{"compound": "a single Cu adatom on bare rutile TiO2(110)", "system": "unreacted with the surface", "method": "GGA-PBEsol", "remark": "the same calculation in r2SCAN+rVV10 missed its lab check; depends on the slab's thickness", "binding energy against the free atom (positive if bound) [eV]": 2.15}
{"compound": "dissociative ionization of gas-phase GeF3(NH2) by electron impact to give GeF2(NH2)⁺ + F + 2e⁻", "method": "PBE0-D3(BJ)//ωB97X-D3(BJ)", "remark": "not checked against measurements", "thermochemical threshold energy at 0 K [eV]": 13.70}
{"compound": "aqueous cleavage of the Sn-O bond of Sn(OH)3-OSn(OH)2CH3 (a cluster model of a tin-oxo resist) by water", "system": "hydrolyzed in pure water, 3 more waters included explicitly", "method": "r2SCAN-D4/SMD//B3LYP-D4", "remark": "this method missed its lab check; the change with temperature is unreliable; the metal has fewer neighbors than in many solids, so may react far more easily than its film; the metal may hold too few waters; ωB97M-V's barriers on metals are below measured ones; forms with a further bridge, which can be much lower, were left out", "log10 of the Eyring rate per bond in s⁻¹ (80 °C, in pure water)": 6.8, "log10 of the Eyring rate per bond in s⁻¹ (160 °C, in pure water)": 7.9}
{"compound": "reaction Ru(acac)2(CO)2* → Ru(acac)2(CO)* + CO* on Ru/Si-terminated CsCl-type RuSi(110)", "system": "acac: acetylacetonate", "method": "harmonic transition-state theory on RPBE//rev-vdW-DF2", "remark": "the reactant is unbound in this method, so this means little", "log10 of the forward rate constant in s⁻¹ (200 °C)": 6.2, "log10 of the forward rate constant in s⁻¹ (300 °C)": 7.3, "log10 of the forward rate constant in s⁻¹ (400 °C)": 8.1}
{"compound": "bare InP(110) following hydrogen adsorption, 12.2 × 10¹⁴ cm⁻² H added", "system": "removal of one surface atom as InH3(g), surface unit cell of 1.47 nm²", "method": "r2SCAN+rVV10", "remark": "not checked against measurements; a rebuilt layer, which a real surface needn't reach; an upper bound", "removal energy (at the easiest site found, with any ligands taken from the surface) [eV]": 3.20}
{"compound": "transfer of CO from adsorbed Mo(CO) to the Mo(321) surface, leaving a Mo adatom", "method": "harmonic transition-state theory on RPBE//rev-vdW-DF2", "log10 of the forward rate constant in s⁻¹ (200 °C)": 12.4, "log10 of the forward rate constant in s⁻¹ (300 °C)": 12.6, "log10 of the forward rate constant in s⁻¹ (400 °C)": 12.8, "log10 of the backward rate constant in s⁻¹ (300 °C, per site at unit coverages)": 12.6}
{"compound": "β-Si3N4(0001) with 6.0 Si-H and 6.0 NH per nm²", "system": "etch step (*N)2(*NH)SiH + HF(g) + H2O(g) → (*N)2(*NH)SiF + H2(g) + H2O(g) (HF replacing H, with H2O as the proton's relay), 1.50 nm² cell", "method": "transition-state theory on HSE06-D3(BJ)//r2SCAN+rVV10", "remark": "r2SCAN+rVV10 missed its lab check on barriers", "log10 of the rate constant of crossing the barrier in s⁻¹ (from the adsorbed state, 25 °C)": -16.3, "log10 of the rate constant of crossing the barrier in s⁻¹ (from the adsorbed state, 250 °C)": -4.4, "log10 of the rate constant of crossing the barrier in s⁻¹ (from the adsorbed state, 600 °C)": 1.9}
{"compound": "gas-phase dissociative electron attachment e⁻ + BMe2(O2CH) → BMe(O2CH)⁻ + CH3", "method": "ωB97M-V//ωB97X-D3(BJ)", "remark": "not checked against measurements", "thermochemical threshold energy at 0 K [eV]": 2.77}
{"compound": "Y-doped monoclinic ZrO2 (P21/c) with Y on 12.5% of cation sites and charge-compensating vacancies on 3.12% of O sites", "system": "fully relaxed Zr28Y4O62 supercell, one special quasi-random structure", "method": "r2SCAN+rVV10", "remark": "not checked against measurements", "Hill bulk modulus [GPa]": 181, "Hill shear modulus [GPa]": 85}
{"compound": "amorphous As2Se3", "system": "reaction As-As + H2O → As-OH + H-As of one molecule with one As-As bond, at one 2.48 Å bond picked as typical, with the attacked As bonded to 2 Se and 1 As, and the leaving As to 2 Se and 1 As at angles of 87° and 88° to the bond", "method": "rev-vdW-DF2 on r2SCAN+rVV10 geometries", "remark": "not checked against measurements; a learned potential made the glass", "energy of the molecule beside the bond before it reacts (relative to the free gas and the empty glass) [eV]": -0.44}
{"compound": "gaseous SiPh(OMe)", "system": "name: methoxo(phenyl)silicon", "method": "binary-encounter-Bethe (BEB) theory on Hartree-Fock orbitals with an ωB97M-V threshold", "remark": "not checked against measurements", "peak total electron-impact ionization cross section [Å²]": 20.2, "electron energy at the peak of the ionization cross section [eV]": 72}
{"compound": "wurtzite GaN", "space_group": "P63mc", "system": "Cr on Ga's site, charge 0, spin 3/2, about C1 symmetry, nucleus: Ga with 4 N at 1.94 to 1.96 Å, 3.21 Å from the atom with the most spin", "method": "DD-PBE0 on HSE06 geometries", "remark": "the isotropic part lacks core polarization", "isotropic ⁶⁹Ga hyperfine coupling a [MHz]": 18.2, "axial ⁶⁹Ga hyperfine coupling b (A∥ = a + 2b) [MHz]": 1.05}
{"compound": "amorphous In-Ga-Zn oxide (In:Ga:Zn = 1:3:2)", "system": "Zn atom (neighbours O at 2.01, 2.04, 2.05, 2.19 and 2.33 Å; nearest metal Zn at 2.93 Å; 2.93 Å from the defect) at interstitial H (charge +1; as a hydroxyl; nearest metals Ga at 2.4 Å, Zn at 2.5 Å, Zn at 2.8 Å, Zn at 2.9 Å and Zn at 2.9 Å)", "method": "HSE06 ΔSCF on r2SCAN geometries", "remark": "not checked against measurements; a learned potential made the glass; without the cell's charged background, about 0.2 eV higher per unit of positive charge", "core-level Zn 2p binding-energy shift (relative to its element's mean in the defect-free film) [eV]": 0.51}
{"compound": "SrHg", "space_group": "Pm-3m", "method": "RPBE + Boltzmann transport with electron-phonon scattering", "remark": "the same calculation in r2SCAN missed its lab check", "phonon-limited resistivity at 295 K [μΩ cm]": 22.0, "electron mean free path at 295 K, as ρλ over the phonon-limited resistivity [nm]": 6.84}
{"compound": "VSi2(11-21) surface", "space_group": "P6222", "system": "outer planes as cut: VSi2/Si/VSi/VSi2 at depths of 0.0/0.3/0.4/1.8 Å", "method": "RPBE//rev-vdW-DF2", "remark": "not checked against measurements", "work function [eV]": 4.27, "observed": "VSi2 (P6222): work function 3.2 eV (298 K)"}
{"compound": "organosilicate glass (SiCOH) with two methyl groups to three Si (modelled as Si27C18O45H54)", "system": "one Kr atom, at one cell's lowest site, centred 2.64 Å from the nearest atom of the undisturbed glass, closest contact Kr to H 2.87 Å, at rest", "method": "r2SCAN+rVV10", "remark": "the glass is a bond-switching model", "Bader charge of Kr [e]": 0.01, "largest displacement of an atom of the glass [Å]": 0.35, "strain energy of the glass [eV]": 0.04}
{"compound": "clean (010) face of orthorhombic NiSi (Pnma, shortest axis b)", "system": "Cl atom (in Cl3OW; bonded to W, and to Ni of the surface; one of 2 alike) of reacted WOCl4 (split into Cl3OW (on Ni and Si) and Cl (on Si)), areal coverage of 0.89 per square nanometer", "method": "r2SCAN ΔSCF on r2SCAN+rVV10 geometries", "remark": "not checked against measurements; the thin slab distorts; the surface is metastable, as it has a lower form; other products may be lower", "core-level Cl 2p3/2 binding-energy shift (relative to Cl bonded to W in gaseous WOCl4, after adding the adsorbate-free surface's work function) [eV]": -2.95, "initial-state part of the Cl 2p3/2 shift (relative to Cl bonded to W in gaseous WOCl4, after adding the adsorbate-free surface's work function) [eV]": -0.57, "final-state (screening) part of the Cl 2p3/2 shift (relative to Cl bonded to W in gaseous WOCl4, after adding the adsorbate-free surface's work function) [eV]": -2.38}
{"compound": "Sn_Ga near the a-HfO2/a-InGa3Zn2O8 interface", "system": "6.3 Å from interface 1 on the amorphous InGa3Zn2O8 side", "method": "HSE06 hybrid DFT", "remark": "one site in one model; shallow levels aren't counted", "stable charge across the gap of amorphous InGa3Zn2O8 [e]": 1}
{"compound": "HfO2(-111) (monoclinic, hydroxylated, 2.3 terminal OH nm⁻² + 2.3 bridging OH nm⁻²)", "system": "surface O atom (bonded to Hf, and to Hf of the adsorbate; accepting an H bond from O; level with the adsorbate-free surface's top heavy atom) beside the adsorbed product of the step O-Hf(NMe2)3* + H2O → O-Hf(NMe2)2(OH)* + HNMe2 (earlier: Hf(NMe2)4 binds at O-H and loses NMe2 as HNMe2), areal coverage of 0.76 per square nanometer", "method": "PBEsol ΔSCF on r2SCAN+rVV10 geometries", "remark": "its lab check passed, but had no case like this; the product may have lower forms", "core-level O 1s binding energy (from the vacuum level of the adsorbate-free surface, calibrated to one measured line) [eV]": 535.09, "core-level O 1s binding-energy shift (relative to the substrate's own line) [eV]": -0.25}
{"compound": "gas-phase ion-pair formation e⁻ + Si(nBu)Cl2 → SiCl2⁻ + nBu⁺ (rearranged) + e⁻", "method": "PBE0-D3(BJ)//ωB97X-D3(BJ)", "remark": "not checked against measurements", "thermochemical threshold energy at 0 K [eV]": 7.79}
{"compound": "thallium-doped SiGe (F-43m) with a dopant concentration of 7.3×10²⁰ atoms/cm³ (3.12% of the germanium replaced)", "system": "ordered alloy, periodically repeated neutral dopants, lattice constants fixed at the undoped r2SCAN values, no SOC", "method": "HSE06 on r2SCAN geometries", "remark": "this method missed its lab check", "calculated change in the band gap on doping (between the host-like band edges) [eV]": -0.160}
{"compound": "HCOO on CH3C/Rh(111) at a precoverage of 4.0 CH3C/nm²", "system": "1.01 nm² surface supercell", "method": "rev-vdW-DF2", "shortest bond from adsorbate O to surface Rh [Å]": 2.12, "longest O-C bond length within the adsorbate [Å]": 1.27, "C-H bond length within the adsorbate [Å]": 1.11}
{"compound": "bare Ru(0001)", "system": "surface Ru atom (bonded to 9 Ru, and to Cl and W of the adsorbate; 0.1 Å above the adsorbate-free surface's top heavy atom; one of 2 alike) beside the adsorbed product of the step WCl4* → WCl3* + Cl* (earlier: WCl5 dissociates at its bond to Cl), coverage 0.99 per nm²", "method": "r2SCAN on r2SCAN+rVV10 geometries", "remark": "the product may have lower forms", "Bader charge of Ru (ground state) [e]": 0.06, "Bader charge of Ru (with the core hole, counting its charge) [e]": -0.22, "range of the initial-state Ru 3d5/2 shifts over the like atoms (highest less lowest) [eV]": 0.08}
{"compound": "O vacancy in amorphous In–Ga–Zn–O with a cation ratio In:Ga:Zn of 1:2:1", "system": "realization no. 6 of the 171-atom cell", "method": "DD-PBE0 + transition-state theory with r2SCAN prefactors", "remark": "a learned potential made the glass; not checked against measurements", "activation energy of the defect's diffusivity (charge +2, 100 to 400 °C) [eV]": 1.41, "log10 of the diffusivity's Arrhenius prefactor in cm²/s (charge +2, 100 to 400 °C)": -0.9}